First-principles data

Q: What does HSE06 on r2SCAN geometries give for an O atom (of a hydroxyl; neighbours Zn at 2.05 Å (which has 5 O), In at 2.21 Å (5 O), In at 2.37 Å (6 O); H at 0.981 Å; 0.98 Å from the defect) at interstitial H (charge +1; as a hydroxyl; nearest metals In at 2.6 Å, In at 2.6 Å, Zn at 2.8 Å, In at 2.8 Å and Zn at 3.0 Å) in low-density amorphous InGaZnO4 (4.75 g/cm³) (remark: such values missed their lab check; a learned potential made the glass)?
A: The oxygen-17 quadrupolar coupling C_Q is -6.36 MHz and the asymmetry ηQ of the quadrupole coupling tensor is 0.65.